{"formula": "amorphous HfSiNbOx (Hf:Si:Nb = 50:40:10)", "xc": "r²SCAN+rVV10", "remark": "a learned potential made the glass", "ρ [g/cc]": 5.851, "Young modulus [GPa]": 104, "average cation coordination": 5.28, "avg. bond length [Å]": 1.938, "energy of formation [eV atom⁻¹]": -3.28}